Simulation summary

r²SCAN run on Ti₄C₃N (Pm3̄m, no. 221), (210)-oriented surface, Ti₂CN termination above Ti₂C₂ and, on the other side, Ti₂C₂ termination above Ti₂CN finished: mean surface energy γ = 2.64 J/m^2, mean surface stress (f_xx + f_yy)/2 (tension positive) = 0.7 N/m
r²SCAN run on Co3Ga4 (R-3m), (01-12) surface, ending in Co over 2 Ga and, on the other side, ending in 2 Ga over 2 Co finished: mean surface energy γ = 1.61 J/m^2, mean surface stress (f_xx + f_yy)/2 (tension positive) = 1.4 N/m
r²SCAN run on Mg₇Zr (I4/mmm, no. 139), (103)-oriented surface, Mg termination above Mg and Mg finished: mean surface energy γ = 1.09 J/m^2, mean surface stress (f_xx + f_yy)/2 (tension positive) = 0.3 N/m
r2SCAN+U run on weberite-type Na₂NiCrF₇, (010)-oriented surface, Na (out of NaNiF) termination above 2 F and, on the other side, NiF (out of NaNiF) termination above 2 F finished: mean surface energy γ = 0.79 J/m^2, occupied surface-state energy relative to the VBM = 0.26 eV, energy separation of unfilled surface states below the conduction-band bottom = 1.12 eV, mean surface stress (f_xx + f_yy)/2 (tension positive) = -0.4 N/m
r²SCAN run on HfCo6Ge6 (P6/mmm), (10-10) surface, ending in half a plane of Ge over 4 Co and, on the other side, ending in half a plane of Ge over HfCo2Ge2 finished: mean surface energy γ = 1.72 J/m^2, mean surface stress (f_xx + f_yy)/2 (tension positive) = 1.9 N/m
r2SCAN+rVV10 run on Hg₄Te₃S (P4̄m2, no. 115), (100)-oriented surface, Hg₂TeS termination above Hg₂Te₂ and, on the other side, Hg₂Te₂ termination above Hg₂TeS finished: mean surface energy γ = 0.26 J/m^2, mean surface stress (f_xx + f_yy)/2 (tension positive) = 0.3 N/m
r²SCAN run on CeNi₄Si (Cmmm, no. 65), (110)-oriented surface, CeNi termination above Ni and, on the other side, Ni termination above NiSi finished: mean surface energy γ = 1.88 J/m^2, mean surface stress (f_xx + f_yy)/2 (tension positive) = 2.1 N/m
r²SCAN run on SrIrIn₅ (P4/mmm, no. 123), (101)-oriented surface, Sr termination above In and, on the other side, In termination above In and IrIn finished: mean surface energy γ = 0.84 J/m^2, mean surface stress (f_xx + f_yy)/2 (tension positive) = 1.2 N/m
r²SCAN run on TaNbC (P3m1, no. 156), (0001)-oriented surface, Nb termination above C and, on the other side, Ta termination above C finished: mean surface energy γ = 2.88 J/m^2, mean surface stress (f_xx + f_yy)/2 (tension positive) = 2.5 N/m
r²SCAN run on Ge₅Si₁₁ (Cm, no. 8), (001)-oriented surface, Ge termination above Ge and Ge and, on the other side, Si termination above Si, Ge, Si, Si, Si, Si, Si and Si finished: mean surface energy γ = 1.39 J/m^2, energy separation of unfilled surface states below the conduction-band bottom = 0.57 eV, mean surface stress (f_xx + f_yy)/2 (tension positive) = 1.1 N/m
r2SCAN+rVV10 run on Ba6ZrS8 (Fm-3m), (210) surface, ending in S over Ba4S2 and, on the other side, ending in S over Ba2ZrS2 finished: mean surface energy γ = 0.62 J/m^2, occupied surface-state energy relative to the VBM = 0.51 eV, mean surface stress (f_xx + f_yy)/2 (tension positive) = 0.3 N/m
r²SCAN run on Sr₂Pd₂Al (Fdd2, no. 43), (100)-oriented surface, Al termination above Sr and, on the other side, Sr termination above Pd finished: mean surface energy γ = 0.85 J/m^2, mean surface stress (f_xx + f_yy)/2 (tension positive) = 0.8 N/m
r2SCAN+U run on Rb₂Nb₆VCl₁₈ (R3̄, no. 148), (101̄1)-oriented surface, Cl termination above V and, on the other side, Cl termination above 2 Cl finished: mean surface energy γ = 0.23 J/m^2, mean surface stress (f_xx + f_yy)/2 (tension positive) = -0.1 N/m
r²SCAN run on Sc4Ni3Zn (P4/mmm), (100) surface, ending in Sc2Ni2 over Sc2NiZn and, on the other side, ending in Sc2NiZn over Sc2Ni2 finished: mean surface energy γ = 1.39 J/m^2, mean surface stress (f_xx + f_yy)/2 (tension positive) = 1.5 N/m
r²SCAN run on SrB6 (Pm-3m), (100) surface, ending in Sr over B and, on the other side, ending in B over 4 B finished: mean surface energy γ = 2.39 J/m^2, mean surface stress (f_xx + f_yy)/2 (tension positive) = -1.3 N/m
r2SCAN+rVV10 run on La₅P₄Se (Immm, no. 71), (011)-oriented surface, La termination above P, La, P, La, P, La and P and, on the other side, Se termination above La finished: mean surface energy γ = 1.15 J/m^2, mean surface stress (f_xx + f_yy)/2 (tension positive) = 0.5 N/m
r2SCAN+rVV10 run on CdZn₃Se₄ (Amm2, no. 38), (001)-oriented surface, half a layer of CdZn termination above Se and, on the other side, half a layer of CdZn termination above 2 Se finished: mean surface energy γ = 0.67 J/m^2, mean surface stress (f_xx + f_yy)/2 (tension positive) = -0.1 N/m
r²SCAN run on hexagonal Laves phase MoBe₂, (101̄1)-oriented surface, half a layer of Mo termination above 2 Be and, on the other side, half a layer of Mo termination above MoBe finished: mean surface energy γ = 3.34 J/m^2, mean surface stress (f_xx + f_yy)/2 (tension positive) = 2.0 N/m
r²SCAN run on Ba₃Cu₂O₅ (Immm, no. 71), (112)-oriented surface, BaO termination above Cu and, on the other side, Cu termination above O finished: mean surface energy γ = 0.75 J/m^2, occupied surface-state energy relative to the VBM = 0.33 eV, energy separation of unfilled surface states below the conduction-band bottom = 0.16 eV, mean surface stress (f_xx + f_yy)/2 (tension positive) = 0.2 N/m
r²SCAN run on B2 MnNi, (100)-oriented surface, Mn termination above Ni and, on the other side, Ni termination above Mn finished: mean surface energy γ = 2.16 J/m^2, mean surface stress (f_xx + f_yy)/2 (tension positive) = 1.4 N/m
r²SCAN run on BaPt2Sn2 (P21/m), (001) surface, ending in Ba over Sn and, on the other side, ending in Pt over 2 Sn finished: mean surface energy γ = 1.01 J/m^2, mean surface stress (f_xx + f_yy)/2 (tension positive) = -0.1 N/m
r²SCAN run on Zr₂Ni₂InSb (I4̄2d, no. 122), (001)-oriented surface, 2 Ni termination above Zr₂InSb and, on the other side, Zr₂InSb termination above 2 Ni finished: mean surface energy γ = 1.94 J/m^2, mean surface stress (f_xx + f_yy)/2 (tension positive) = 1.3 N/m
r²SCAN run on ScCo₆Ge₆ (P6̄2m, no. 189), (101̄1)-oriented surface, Sc termination above Ge and, on the other side, Ge termination above Co finished: mean surface energy γ = 1.60 J/m^2, mean surface stress (f_xx + f_yy)/2 (tension positive) = 1.2 N/m
r2SCAN+rVV10 run on C₁₂H₈AgN₂O₄ (P2₁/c, no. 14), (010)-oriented surface, H (out of CH) termination above N, half a layer of C, O (out of CO), H, half a layer of C, C (out of CO), half a layer of C, C, C (out of CH) and H finished: mean surface energy γ = 0.43 J/m^2, energy separation of unfilled surface states below the conduction-band bottom = 0.53 eV, mean surface stress (f_xx + f_yy)/2 (tension positive) = 0.1 N/m
r²SCAN run on Ca₂MgNi₂ (Immm, no. 71), (101)-oriented surface, Mg termination above Ca and, on the other side, Ca termination above 2 Ni finished: mean surface energy γ = 1.04 J/m^2, mean surface stress (f_xx + f_yy)/2 (tension positive) = 1.3 N/m
r²SCAN run on FeCo3Ga2 (P4/mmm), (100) surface, ending in FeGa2 over 3 Co and, on the other side, ending in 3 Co over FeGa2 finished: mean surface energy γ = 2.43 J/m^2, mean surface stress (f_xx + f_yy)/2 (tension positive) = 2.4 N/m
r²SCAN run on Sc₄Pd₃Cu (P4/mmm, no. 123), (001)-oriented surface, Cu termination above Sc and, on the other side, Sc termination above Pd, Sc, Pd, Sc and Pd finished: mean surface energy γ = 1.73 J/m^2, mean surface stress (f_xx + f_yy)/2 (tension positive) = 1.0 N/m
r²SCAN run on Mg₆CrVO₈ (P4/mmm, no. 123), (101)-oriented surface, MgVO₂ termination above Mg₂O₂ and, on the other side, Mg₂O₂ termination above MgCrO₂ finished: mean surface energy γ = 1.55 J/m^2, mean surface stress (f_xx + f_yy)/2 (tension positive) = 2.5 N/m
r²SCAN run on HfTiCu₂Si₄ (P4mm, no. 99), (112)-oriented surface, Si termination above TiCu₂ and, on the other side, Si termination above HfSi₂ finished: mean surface energy γ = 1.80 J/m^2, mean surface stress (f_xx + f_yy)/2 (tension positive) = 2.1 N/m
r²SCAN run on YNiB₄ (I4/mmm, no. 139), (101)-oriented surface, half a layer of B termination above Y and, on the other side, half a layer of B termination above 4 B finished: mean surface energy γ = 2.60 J/m^2, mean surface stress (f_xx + f_yy)/2 (tension positive) = 0.9 N/m
r²SCAN run on YNiAl (P-62m), (11-21) surface, ending in 2 Ni over 2 Y and, on the other side, ending in Al over Ni finished: mean surface energy γ = 1.40 J/m^2, mean surface stress (f_xx + f_yy)/2 (tension positive) = 1.1 N/m
r²SCAN run on Mg5Zn (P4/mmm), (001) surface, ending in Mg over Mg, Mg and Zn and, on the other side, ending in Mg over Mg and Zn finished: mean surface energy γ = 0.76 J/m^2, mean surface stress (f_xx + f_yy)/2 (tension positive) = 0.8 N/m